DFT results

## Hf2NiGa3 (space group Cm)
r2SCAN results
NN Ni–Ga separation: 2.35 angstrom
NN Hf–Ga separation: 2.81 angstrom